DFT results

## WSi₂ (I4/mmm), C randomly substituted for Si, 3.2 defects per 100 lattice sites, i.e. 5% of the Si sublattice
r2SCAN on PBEsol geometries results
remark: many defects may have changed form on relaxing
rough proportion of the projected density of states (PDOS) at the Fermi energy due to tungsten: 76 %
rough proportion of the projected density of states (PDOS) at the Fermi energy due to silicon: 20 %
rough proportion of the projected density of states (PDOS) at the Fermi energy due to carbon: 4 %

## ScAl (Pm-3m), Al randomly substituted for Sc, 6.1 defects per 100 lattice sites, i.e. 12% of the Sc sublattice
r2SCAN on PBEsol geometries results
remark: many defects may have changed form on relaxing; a cell changed shape, which a film might not allow
rough proportion of the projected density of states (PDOS) at the Fermi energy due to scandium: 90 %
rough proportion of the projected density of states (PDOS) at the Fermi energy due to aluminum: 10 %

## Ru (P63/mmc), randomly placed interstitial B atoms, 12.0 per 100 lattice sites
r2SCAN on PBEsol geometries results
rough proportion of the projected density of states (PDOS) at the Fermi energy due to ruthenium: 99 %
rough proportion of the projected density of states (PDOS) at the Fermi energy due to boron: 1 %

## TaSi2 (P6222), randomly placed interstitial O atoms, 3.2 per 100 lattice sites
r2SCAN on PBEsol geometries results
remark: the interstitials may not be on their most stable site
rough proportion of the projected density of states (PDOS) at the Fermi energy due to tantalum: 83 %
rough proportion of the projected density of states (PDOS) at the Fermi energy due to silicon: 16 %
rough proportion of the projected density of states (PDOS) at the Fermi energy due to oxygen: 1 %

## TiSi₂ (Cmcm), random distribution of titanium vacancies, 12.1 defects per 100 lattice sites, i.e. 36% of the Ti sublattice
r2SCAN on PBEsol geometries results
remark: a cell changed shape, which a film might not allow
rough proportion of the projected density of states (PDOS) at the Fermi energy due to titanium: 67 %
rough proportion of the projected density of states (PDOS) at the Fermi energy due to silicon: 33 %

## Al₆Re (Cmcm), random distribution of aluminum vacancies, 6.1 defects per 100 lattice sites, i.e. 7% of the Al sublattice
r2SCAN on PBEsol geometries results
remark: the perfect host distorts too; many defects may have changed form on relaxing; not fully relaxed
rough proportion of the projected density of states (PDOS) at the Fermi energy due to aluminum: 35 %
rough proportion of the projected density of states (PDOS) at the Fermi energy due to rhenium: 65 %

## RuSi (Pm-3m), random distribution of ruthenium vacancies, 6.1 defects per 100 lattice sites, i.e. 12% of the Ru sublattice
r2SCAN on PBEsol geometries results
rough proportion of the projected density of states (PDOS) at the Fermi energy due to silicon: 17 %
rough proportion of the projected density of states (PDOS) at the Fermi energy due to ruthenium: 83 %

## Co (P6₃/mmc), P randomly substituted for Co, defect-to-lattice-site ratio 12.0:100, initial spin moments aligned parallel
DFT-PBEsol results
rough proportion of the projected density of states (PDOS) at the Fermi energy due to cobalt: 99 %
rough proportion of the projected density of states (PDOS) at the Fermi energy due to phosphorus: 1 %

## Mo3Si (Pm-3n), antisite disorder, long-range order parameter 0.50, where 1 is ordered and 0 random
r2SCAN on PBEsol geometries results
rough proportion of the projected density of states (PDOS) at the Fermi energy due to silicon: 3 %
rough proportion of the projected density of states (PDOS) at the Fermi energy due to molybdenum: 97 %